First-principles data

## (110) face of bcc tungsten carrying 4.4 O atoms/nm² annealed from a random as-deposited configuration, ensemble average over 2 supercells, each 114 Å² in surface area
PBEsol + Boltzmann transport results
remark: the same calculation in r2SCAN missed its lab check
fraction of drift momentum lost in surface scattering, 1 - p (0 if specular): 0.592
thickness-normalized surface resistivity contribution, Δρ·t per surface, thick film, current-direction average: 7.95 μΩ cm nm
excess resistivity × film thickness per surface, thick-film limit, for current flow along [001]: 9.48 μΩ cm nm
excess resistivity × film thickness per surface, thick-film limit, for current flow along [1-10]: 6.41 μΩ cm nm

## clean TiN(100), reaction [C2H6N]* + Ru(C6H6)(chd) → [C2H6N]Ru(C6H6)* + chd (Ru(C6H6)(chd) = (benzene)(1,3-cyclohexadiene)ruthenium) at a full inhibitor layer of bis(dimethylamino)dimethylsilane (bound by SiMe2(NMe2)2 → SiC4H12N* + C2H6N*; 1.1 per nm²), less one molecule per cell,, 1.78 nm² supercell
optB88-vdW//r2SCAN+rVV10 results
remark: not checked against measurements; from a constrained structure, not a true saddle; its electronic state is in doubt
energy of the transition state with respect to the separated reactants: 2.73 eV
activation energy Ea referenced to the adsorbed state: 3.77 eV

## 3-layer stack of WSi2N4 in AbBcBbA BcCaCcB CbBaBbC stacking, stacking listed bottom to top, anions in uppercase
r2SCAN+rVV10 results
interlayer spacing between layers 1 and 2 from the bottom (nearest atomic planes): 2.994 Å
interlayer spacing between layers 2 and 3 from the bottom (nearest atomic planes): 2.896 Å

## amorphous In-Ga mixed oxide with a molar In-to-Ga ratio of 1:5, Ga atom (neighbours O at 1.84, 1.88 and 1.89 Å; H at 1.58 Å; nearest metal Ga at 2.77 Å; 1.58 Å from the defect) at an O vacancy holding one H (charge 0; as H on metal; the missing O was bonded to 1 In and 2 Ga; nearest metals Ga at 1.8 Å, Ga at 2.0 Å, In at 2.1 Å, Ga at 3.6 Å and Ga at 3.6 Å)
HSE06 on r2SCAN geometries results
remark: not checked against measurements; a learned potential made the glass; it may ionize in a larger cell; this method's Ga and In couplings were 30 to 70% too small in two measured radicals; the isotropic part lacks core polarization; this form is never the stable one in HSE06
A_iso(⁶⁹Ga): 155 MHz
smallest-magnitude principal value of the ⁶⁹Ga hyperfine tensor: 145 MHz
intermediate-magnitude ⁶⁹Ga A-tensor principal component: 147 MHz
principal ⁶⁹Ga HFCC (largest in magnitude): 173 MHz

## one Sn atom on free-standing monolayer h-BN with a single B vacancy whose 3 rim atoms are replaced by O, relaxed adsorbed position, 71 atoms per periodic cell of the sheet
r2SCAN+rVV10 results
E_HOMO vs. vacuum level on the side with the atom: -3.83 eV
E_LUMO − E_vac (atom side): -2.47 eV

## the reaction CHCHCCHCHC* → CCHCHCCHC* + H* on Si-terminated C49-TiSi2(021) (axes a < c < b)
RPBE//rev-vdW-DF2 results
remark: the surface itself rearranges
energy barrier for the surface reaction from the adsorbed initial state: 0.75 eV

## clean NiAl(110), surface Ni atom (bonded to 6 Al and 4 Ni, and to C of the adsorbate; level with the adsorbate-free surface's top heavy atom) beside intact adsorbed MgCp2, surface coverage 1.08 nm⁻²
r2SCAN on r2SCAN+rVV10 geometries results
remark: partly dissociated, with a bond stretched by over 18%
Bader charge on Ni in the ground state: -1.27 e
atoms-in-molecules (AIM) charge on Ni with the core vacancy present and its charge counted: -0.52 e

## an O vacancy with added 2 F near the interface of amorphous Al2O3 on amorphous SiO2, 1.2 Å into the amorphous Al2O3 from interface 1
HISS results
remark: one site in one model; shallow levels aren't counted; includes a wider rearrangement of the stack
thermodynamically stable charge state for all Fermi levels in the gap of amorphous Al2O3: 0.00 e

## gaseous IrS, name: iridium monosulfide
r2SCAN-D4//ωB97X-D3(BJ) results
remark: the doublet is spin-contaminated, so the true gap may differ much
electronic energy of the S = 1/2 state relative to the S = 3/2 state: 0.47 eV

## a-InGaZnO (In:Ga:Zn = 10:1:1), hydroxyl's H at interstitial H (charge +1)
LAK on r2SCAN geometries results
remark: such values missed their lab check, which had only other elements; a learned potential made the glass; some sites aren't minima in HSE06; some sites include a lasting rearrangement of the glass
mean abs(C_Q) for ²H over 15 sites: 0.233 MHz
smallest ²H NMR quadrupolar coupling magnitude C_Q in a set of 15 sites: 0.115 MHz
maximum magnitude of the ²H quadrupolar coupling constant C_Q over 15 sites: 0.281 MHz
spread (1 s.d.) in the absolute value of the nuclear quadrupole coupling constant C_Q of ²H among 15 sites: 0.050 MHz
size of the quadrupole coupling C_Q of ²H (mean over the 4 sites where its O is bonded to 2 In): 0.257 MHz
average absolute value of C_Q(²H) across the 4 O–H sites whose O has 2 In and 1 Zn bonded neighbors: 0.223 MHz

## an isolated pair of neutral Si and Y atoms, lowest electronic state found, relative to the separate atoms
scalar-relativistic Hartree-Fock results
remark: not checked against measurements
interaction energy ΔE_int at 1.8 Å: 4.659 eV
interaction energy ΔE_int at 2 Å: 1.856 eV
interaction energy ΔE_int at 2.2 Å: 0.087 eV

## a Si dangling bond (backed by three C) with added H near the interface of SiO2 on the polar faces of 4H-SiC, 0.8 Å into the 4H-SiC from interface 1, the Si face, (0001), of 4H-SiC against SiO2
DFT-r2SCAN results
remark: one site in one model; a lower structure may be missing; the same calculation in HSE06 missed its lab check
binding energy (positive if bound) relative to interstitial H 7.0 Å into the 4H-SiC (Fermi level at the VBM of 4H-SiC): 1.03 eV
binding energy (positive if bound) relative to interstitial H 7.0 Å into the 4H-SiC (Fermi level at mid-gap of 4H-SiC): 3.60 eV
binding energy (positive if bound) relative to interstitial H 7.0 Å into the 4H-SiC (Fermi level at the CBM of 4H-SiC): 2.48 eV